First-principles data

Task: estimate the PET-OMAD-S (machine-learned potential) result for RbK2InCl4 (P2/m).
Answer: E_f -1.67 eV/atom

Q: What does TM give for B1 Ta1 W1 (Cmcm, No. 63)?
A: The E_f is -0.60 eV/atom.

Task: estimate the DFT (PBEsol) result for In3 N4 Y1 (P-43m, No. 215).
Answer: E_f -0.35 eV/atom

Task: estimate the r2SCAN meta-GGA result for Bi1 O8 Sr3 V1 (R3m, No. 160).
Answer: E_f -2.48 eV/atom

Q: What does RPA@r²SCAN give for Cs2 F6 Rb1 Rh1 (R-3, No. 148) (remark: doubtful: it includes the strain energy of another functional's geometry)?
A: The E_f is -2.57 eV/atom.

Q: What does PET-OMAD-S (machine-learned potential) give for Au2 Se3 Si1 (Cmc21, No. 36)?
A: The E_f is -0.14 eV/atom.

Q: What does WC give for Co1 F6 Sr1 (R-3m, No. 166) (remark: doubtful: it includes the strain energy of another functional's geometry)?
A: The E_f is -2.49 eV/atom.

Q: What does RPA@r²SCAN give for Cu2 Nb1 (I4/mmm, No. 139)?
A: The E_f is 0.08 eV/atom.

Q: What does HSE06 hybrid DFT give for Ba1 Ca1 Ga1 Ir1 (R3m, No. 160) (remark: doubtful: it includes the strain energy of another functional's geometry)?
A: The E_f is -0.46 eV/atom.

Task: estimate the AM05 result for Ag1 Cu1 Pt1 Sb1 (F-43m, No. 216).
Answer: E_f -0.04 eV/atom

Q: What does PBEsol+D3(BJ) give for MgHg2Zn2S5 (Imm2)?
A: The E_f is -0.76 eV/atom.

Q: What does MACE-MPA-0 (machine-learned potential) give for C2 Ca1 Cu2 (Fddd, No. 70)?
A: The E_f is 0.64 eV/atom.

Task: estimate the rev-vdW-DF2 result for S3 Se1 Zr2 (Pm, No. 6).
Answer: E_f -1.66 eV/atom

Q: What does AM05 give for CoRh2Pd (I-4m2) (remark: doubtful: it includes the strain energy of another functional's geometry)?
A: The E_f is 0.14 eV/atom.

Task: estimate the PBEsol+D3 result for Ba1 Mg1 Sb1 (I4/mmm, No. 139).
Answer: E_f -0.77 eV/atom

Q: What does PET-OMAD-S (machine-learned potential) give for B4 V1 Y1 (P6/mmm, No. 191)?
A: The E_f is -0.72 eV/atom.